Calculated properties

We ran HSE06 on Pb₄S₂SeTe (space group C2/m) and found that its formation energy is -0.53 eV/atom. When BaGe₃Rh (space group I4mm) is calculated with MS2 (remark: doubtful: it includes the strain energy of another functional's geometry), the formation energy is -0.60 eV/atom. We ran PET-MAD-S 1.6 (machine-learned potential) on As₂Ba₃H₃Mg₃Sb (space group R3) and found that its formation energy is -0.96 eV/atom. We ran LDA on RbKZnO2 (space group I4mm) (remark: doubtful: it includes the strain energy of another functional's geometry) and found that its formation energy is -1.48 eV/atom.